DFT results

Al-doped m-HfO2 (P21/c), 6.25 cat% Al, with 1.56% compensating O vacancies, fully relaxed, single Hf30Al2O63 SQS by r²SCAN (remark: not checked against measurements) → orientationally averaged ε_∞ 4.44
Gd,Ti-codoped polar orthorhombic (Pca2_1) HfO2 with Gd on 12.5% and Ti on 6.25% of the cation sites and compensating vacancies on 3.12% of the O sites, fully relaxed, single Hf26Gd4Ti2O62 SQS by r²SCAN (remark: not checked against measurements; the polar phase is strongly distorted) → orientationally averaged ε_∞ 4.71
polar orthorhombic (Pca21) Hf0.5Zr0.5O2 with Fe on 18.8% of the cation sites and compensating vacancies on 4.69% of the O sites, stress-free, one quasi-random Hf13Zr13Fe6O61 cell by r²SCAN (remark: not checked against measurements; an electronic state is unsure) → orientationally averaged ε_∞ 5.14
12.5 cat.% Nb-doped tetragonal Hf0.5Zr0.5O2 (P42/nmc) with compensating vacancies on 3.12% of cation sites, fully relaxed, single Zr14Hf13Nb4O64 SQS by HSE (remark: not checked against measurements; the tetragonal cell is distorted, and is tetragonal only on average) → orientationally averaged ε_∞ 4.67
polar orthorhombic (Pca21) HfO2 with C on 3.12% of the cation sites, stress-free, one quasi-random Hf31CO64 cell by HSE (remark: not checked against measurements) → orientationally averaged ε_∞ 4.35
strontium-substituted tetragonal ZrO2 (P42/nmc) with a cation doping level of 6.25%, a compensating vacancy concentration of 3.12% of O sites and sequential dopant filling of adjacent cation layers parallel to (010) of the ferroelectric phase, relaxed lattice, Zr30Sr2O62 simulation cell by LDA (remark: not checked against measurements) → orientationally averaged ε_∞ 5.43
Gd,Ce-codoped polar orthorhombic (Pca2_1) Hf0.5Zr0.5O2 with Gd on 12.5% and Ce on 6.25% of the cation sites and compensating vacancies on 3.12% of the O sites, fully relaxed, single Hf13Zr13Gd4Ce2O62 SQS by r²SCAN (remark: not checked against measurements; the polar phase is strongly distorted; a more distorted form of the stress-free polar phase is lower) → orientationally averaged ε_∞ 4.88
Hf0.25Zr0.75O2:Ce (Pca2₁, Ce on 3.12% of cation sites), fully relaxed, single Zr24Hf7CeO64 SQS by r²SCAN (remark: not checked against measurements) → orientationally averaged ε_∞ 5.03
barium-doped tetragonal Hf0.5Zr0.5O2 (space group P42/nmc) with Ba on 3.12% of its cation sites and compensating vacancies on 1.56% of its O sites, lattice-matched to the polar phase's (111) plane under -1% biaxial strain, own minimum-energy orientation, cation disorder from a single Zr16Hf15BaO63 SQS by GGA-PBEsol (remark: not checked against measurements; the tetragonal cell is distorted, and is tetragonal only on average) → orientationally averaged ε_∞ 5.33
polar Pca2₁ Hf0.5Zr0.5O2 containing Cr on 6.25% of cation sites together with compensating O-site vacancies on 1.56% of O sites, fully relaxed, single Hf15Zr15Cr2O63 SQS by r²SCAN (remark: not checked against measurements) → orientationally averaged ε_∞ 4.91
Hf0.5Zr0.5O2:Ti (Pca2₁, Ti on 18.8% of cation sites), fully relaxed, single Hf13Zr13Ti6O64 SQS by LDA (remark: not checked against measurements) → orientationally averaged ε_∞ 5.78
HfO2, tetragonal, S.G. P42/nmc, 6.25% of cation sites occupied by Ce, lattice-matched to the polar phase's (001) plane under -2% biaxial strain, own minimum-energy orientation, cation disorder from a single Hf30Ce2O64 SQS by r²SCAN (remark: not checked against measurements) → orientationally averaged ε_∞ 4.89
Hf0.75Zr0.25O2, polar orthorhombic phase (Pca21), fully relaxed, single Hf24Zr8O64 SQS by HSE (remark: not checked against measurements) → orientationally averaged ε_∞ 4.49
polar orthorhombic ZrO2 (space group Pca2_1) with 3.12% of the cations replaced by Sc and 3.12% by V, fully relaxed, single Zr30ScVO64 SQS by GGA-PBEsol (remark: not checked against measurements) → orientationally averaged ε_∞ 5.63
lanthanum-doped tetragonal Hf0.5Zr0.5O2 (space group P42/nmc) with La on 6.25% of its cation sites and compensating vacancies on 1.56% of its O sites, fully relaxed, single Hf15Zr15La2O63 SQS by r²SCAN (remark: not checked against measurements; the tetragonal cell is distorted, and is tetragonal only on average) → orientationally averaged ε_∞ 4.84
polar orthorhombic (Pca21) ZrO2 with Al on 6.25% of the cation sites, Gd on 6.25% of the cation sites and compensating vacancies on 3.12% of the O sites, stress-free, one quasi-random Zr28Al2Gd2O62 cell by GGA-PBEsol (remark: not checked against measurements; a more distorted form of the stress-free polar phase is lower) → orientationally averaged ε_∞ 5.28
tetragonal (P42/nmc) Hf0.5Zr0.5O2 with Ca on 3.12% of the cation sites and compensating vacancies on 1.56% of the O sites, clamped to the polar phase's (111) plane at 0% biaxial strain, in its own lowest orientation, one quasi-random Zr16Hf15CaO63 cell by r2SCAN+rVV10 (remark: not checked against measurements) → orientationally averaged ε_∞ 4.88
tetragonal (P42/nmc) Hf0.5Zr0.5O2, clamped to the polar phase's (001) plane at -3% biaxial strain, in its own lowest orientation, one quasi-random Hf16Zr16O64 cell by GGA-PBEsol (remark: not checked against measurements) → orientationally averaged ε_∞ 5.38
gadolinium-doped tetragonal ZrO2 (space group P42/nmc) with Gd on 6.25% of its cation sites and compensating vacancies on 1.56% of its O sites, lattice-matched to the polar phase's (111) plane under +3% biaxial strain, own minimum-energy orientation, cation disorder from a single Zr30Gd2O63 SQS by r²SCAN (remark: not checked against measurements; the tetragonal cell is distorted, and is tetragonal only on average) → orientationally averaged ε_∞ 4.91
Lu-doped m-Hf0.5Zr0.5O2 (P21/c), 12.5 cat% Lu, with 3.12% compensating O vacancies, fully relaxed, single Hf14Zr14Lu4O62 SQS by r²SCAN (remark: not checked against measurements) → orientationally averaged ε_∞ 4.54
monoclinic (P21/c) Hf0.5Zr0.5O2 with Y on 6.25% and Ce on 3.12% of cation sites and compensating vacancies on 1.56% of O sites, fully relaxed, single Zr15Hf14Y2CeO63 SQS by HSE (remark: not checked against measurements) → orientationally averaged ε_∞ 4.35
m-HfO2 (space group P21/c) with substitutional Nb at 12.5% of cation sites and N at 6.25% of anion sites, fully relaxed, single Hf28Nb4O60N4 SQS by LDA (remark: not checked against measurements) → orientationally averaged ε_∞ 5.50
monoclinic (P21/c) HfO2 with N on 1.56% of the anion sites and F on 1.56% of the anion sites, relaxed lattice, Hf32O62NF simulation cell by LDA (remark: not checked against measurements) → orientationally averaged ε_∞ 4.99
monoclinic (P21/c) HfO2 with Y on 6.25% and Gd on 6.25% of cation sites and compensating vacancies on 3.12% of O sites, fully relaxed, single Hf28Y2Gd2O62 SQS by r²SCAN (remark: not checked against measurements) → orientationally averaged ε_∞ 4.43
monoclinic (P21/c) Hf0.5Zr0.5O2 with Ti on 25% of the cation sites, stress-free, one quasi-random Hf12Zr12Ti8O64 cell by GGA-PBEsol (remark: not checked against measurements) → orientationally averaged ε_∞ 5.65
Y,Ga-codoped polar orthorhombic (Pca2_1) Hf0.5Zr0.5O2 with Y on 6.25% and Ga on 6.25% of the cation sites and compensating vacancies on 3.12% of the O sites, fully relaxed, single Hf14Zr14Y2Ga2O62 SQS by r²SCAN (remark: not checked against measurements) → orientationally averaged ε_∞ 4.72
Ga-doped m-Hf0.5Zr0.5O2 (P21/c), 6.25 cat% Ga, with 1.56% compensating O vacancies, fully relaxed, single Hf15Zr15Ga2O63 SQS by GGA-PBEsol (remark: not checked against measurements) → orientationally averaged ε_∞ 5.06
monoclinic P21/c HfO2 co-doped with La (12.5%) and Nb (12.5%) on the cation sublattice, fully relaxed, single Hf24La4Nb4O64 SQS by GGA-PBEsol (remark: not checked against measurements) → orientationally averaged ε_∞ 5.22
scandium-doped tetragonal HfO2 (space group P42/nmc) with Sc on 12.5% of its cation sites and compensating vacancies on 3.12% of its O sites, lattice-matched to the polar phase's (111) plane under +2% biaxial strain, own minimum-energy orientation, cation disorder from a single Hf28Sc4O62 SQS by LDA (remark: not checked against measurements; the tetragonal cell is distorted, and is tetragonal only on average) → orientationally averaged ε_∞ 5.07
Y,Ce-codoped polar orthorhombic (Pca2_1) ZrO2 with Y on 6.25% and Ce on 3.12% of the cation sites and compensating vacancies on 1.56% of the O sites, fully relaxed, single Zr29Y2CeO63 SQS by LDA (remark: not checked against measurements) → orientationally averaged ε_∞ 5.48
Hf0.5Zr0.5O2, tetragonal, S.G. P42/nmc, 6.25% of cation sites occupied by Ti, lattice-matched to the polar phase's (111) plane under -3% biaxial strain, own minimum-energy orientation, cation disorder from a single Hf15Zr15Ti2O64 SQS by r2SCAN+rVV10 (remark: not checked against measurements; the tetragonal cell is distorted, and is tetragonal only on average) → orientationally averaged ε_∞ 4.88
12.5 cat.% Ta-doped tetragonal ZrO2 (P42/nmc) with compensating vacancies on 3.12% of cation sites, fully relaxed, single Zr27Ta4O64 SQS by GGA-PBEsol (remark: not checked against measurements; the tetragonal cell is distorted, and is tetragonal only on average; the atoms moved further after the cell was relaxed, which leaves some stress) → orientationally averaged ε_∞ 5.60